1. LaS (P6_3/mmc, #194): r2SCAN+rVV10 CIELAB lightness 62, CIELAB red-green coordinate a* 13, CIELAB b* 26, chroma (C*ab) 29